{"formula": "HfO₄Sn", "sg": "P2₁/m, No. 11", "case": "P21/m order with 60% unlike pairs", "xc": "SevenNet-l3i5 (machine-learned potential)", "energy difference ΔE with respect to the P21/m arrangement having 40% dissimilar-atom pairs [meV/atom]": 10.98}